DFT results

crystal	space group	system	method	remark	lowest optical-branch frequency at the BZ center (negative for an imaginary mode) [1/cm]
Ru3Cu	Pmm2	-	MACE-MPA-0 (machine-learned potential)	-	101.7
NaBa3Ta2O9	P-3m1	-	MACE-MPA-0 (machine-learned potential)	-	53.10
InGaP2	P3m1	-	GFN1-xTB (tight binding)	-	54.45
Hg6S5Se	C222	-	PET-OMat-S (machine-learned potential)	-	25.05
CdBe4S2Se3	I-4m2	-	PET-OMat-S (machine-learned potential)	-	50.57
TiFe2Si3	Cmmm	-	DFT-LDA	-	125.5
CoAu5In2	Pmm2	-	MACE-MPA-0 (machine-learned potential)	-	38.97
Ca2OF2	P-3m1	-	SevenNet-l3i5 (machine-learned potential)	-	145.9
CdHg5S2Te4	P3m1	-	PET-OMat-S (machine-learned potential)	-	14.46
Ga2Se2S	R3m	-	r²SCAN+rVV10	-	39.97
CsRhS2	R3m	-	HSE06 hybrid DFT	-	68.63
PuRu	Pm-3m	uniaxial [110] strain of +2.4%	DFT (PBEsol)	doubtful	116.6
Hg4SSe3	C2/m	-	MACE-MPA-0 (machine-learned potential)	-	-90.74
ScSiSe3	R-3	-	PET-MAD-S 1.6+D3(BJ) (machine-learned potential)	-	81.80
V4WIr5	P4/mmm	-	MACE-MPA-0 (machine-learned potential)	-	41.79
C4HClN2S2	P21/c	at 0.5 GPa	PET-OMat-S+D3(BJ) (machine-learned potential)	-	28.51
Mg2ScSbO6	R3	-	BEEF-vdW	-	208.5
MgCdRh8Zn4Sn2	I4/mmm	-	DFT (PBEsol)	-	86.97
Hf4MnCu	P4/mmm	-	PET-OMat-S (machine-learned potential)	-	44.64
Co3Sb	Pm-3m	-	DFT (PBEsol)	-	156.1
MgCu3	Pmmn	-	EAM (force field)	doubtful: it relaxed to a cell whose proportions differ from the given one's by over 8%	33.18
Sc2MnNi3	Cmmm	-	PET-OMat-S (machine-learned potential)	-	87.52
RbYS2	R-3m	[11-20]–[0001] shear strain: +2.4%	DFT (PBEsol)	-	72.01
Nb2Mn3Pt	P63/mmc	-	PET-OMat-S (machine-learned potential)	-	74.17
C18H12N2O2	C2	at 2 GPa	PET-OMat-S+D3(BJ) (machine-learned potential)	-	50.18
NiCuAl2	P4/mmm	-	DFT (PBEsol)	-	152.0
MgAgHg2Te4	Ama2	-	DFT (PBEsol)	-	20.64
MgTaCo6	P4/mmm	-	r2SCAN meta-GGA	-	124.5
Zr2PtNiSi4	Pm	-	PET-OMat-S (machine-learned potential)	-	-50.24
Nb8Tl	I4/mmm	-	DFT (PBEsol)	-	78.54
BaAu2AlSn	P4/nmm	-	PET-MAD-S 1.6 (machine-learned potential)	-	-45.75
Ni4SnSi3	Cmm2	-	MACE-MPA-0 (machine-learned potential)	doubtful: it relaxed to a cell whose proportions differ from the given one's by over 8%	-40.05